Calculated properties

| Crystal | Symmetry | Functional | Magnitude of m$_s$(Pu) with SOC [μB] |
|---|---|---|---|
| ScPuO5 | C2/c | r2SCAN+U | 0.98 |